Calculated properties

| crystal | space group | case | theory | remark | result |
|---|---|---|---|---|---|
| amorphous indium zinc oxide with an atomic In:Zn ratio of 2:1 | - | In atom (bonded to 5 O; 2.78 Å from the defect) at interstitial H (charge +1; as a hydroxyl; nearest metals Zn at 2.3 Å, In at 2.6 Å, In at 2.7 Å, In at 2.7 Å and In at 2.8 Å) | DFT (r2SCAN) | such values missed their lab check, which had only other elements; a learned potential made the glass; the structure isn't a minimum in HSE06 | C_Q(¹¹⁵In) 282 MHz; EFG asymmetry parameter η 0.60 |
| amorphous oxide with a metal composition of In:Ga:Zn = 10:1:1 | - | O atom (bonded to 3 In and 1 Zn; to 4 In without the defect; 3.87 Å from the defect) at interstitial H (charge +1; as a hydroxyl; nearest metals Zn at 2.5 Å, In at 2.8 Å, In at 2.9 Å, In at 2.9 Å and In at 3.0 Å) | HSE06 on r2SCAN geometries | such values missed their lab check; a learned potential made the glass | ¹⁷O quadrupolar coupling constant C_Q -2.41 MHz |
| alpha-quartz SiO2 | P3221 | vacancy of O next to interstitial H, net spin 0 μB at charge +3 and 1 μB at charge +2 | hybrid DFT (HSE06) | one charge is never the lowest (negative U); the pair isn't bound at some charges; an unsure charge correction; such values missed their lab check | free-to-bound emission linewidth at 0 K (hole capture in charge state +2) 0.65 eV |
| cubic silicon | Fd-3m | Si-site Te impurity at the 90-degree Shockley partial dislocation, Burgers vector 1/6⟨112⟩, line along ⟨110⟩, glide plane (111), core structure: glide set, with the single-period reconstruction, one defect per 15.4 Å of line | HSE06 on r2SCAN geometries | the same calculation in r2SCAN missed its lab check; the clean core has a lower form, which was corrected for | segregation energy to the dislocation with E_F at VBM + 0.1 eV, sign chosen so that positive means attraction 0.41 eV; segregation energy to the dislocation with E_F at VBM + 0.98 eV, sign chosen so that positive means attraction 1.58 eV |
| oxygen vacancy in amorphous mixed In–Sc oxide, metal ratio In:Sc = 5:1 | - | mean over sites, Fermi level at the conduction band minimum, against ½O2 | HSE06 (relaxed in HSE06) | a learned potential made the glass; not checked against measurements | energy of formation for charge state +2 2.76 eV |
| decomposition SiI3CH3* → CH3* + SiI3* on MoSi2(110) (tetragonal, Mo/Si-terminated) | - | - | optB88-vdW//rev-vdW-DF2 | the same calculation in rev-vdW-DF2 missed its lab check; a much lower path may exist | forward activation barrier from the adsorbed reactant 1.86 eV; E_a,app (from the gas-phase reactant) -1.08 eV |
| InGaZnO4 (amorphous) | - | reaction Ga-O + CH3OH → Ga-OCH3 + H-O of one molecule with one Ga-O bond, at one 1.86 Å bond picked as typical, with the attacked Ga bonded to 5 O, and the leaving O to 2 Ga, 1 In and 1 Zn at angles of 91°, 100° and 158° to the bond | r2SCAN+rVV10 | barely checked against measurements; a learned potential made the glass; other bonds change too; probably about 0.2 eV too low, to judge by coupled cluster on molecules; the search is unsure in glasses with a metal; the attacked bond doesn't fully break; includes a lasting rearrangement of the glass | energy of the transition state with respect to the separated reactants (free molecule and glass) 2.66 eV |
| amorphous oxide with a metal composition of In:Ga:Zn = 5:1:6 | - | O atom (bonded to 1 In, 1 Ga and 1 Zn at 1.80 to 2.08 Å), defect-free, quenched sample 5 | LAK on r2SCAN geometries | such values missed their lab check; a learned potential made the glass | ¹⁷O quadrupolar coupling constant C_Q 4.38 MHz |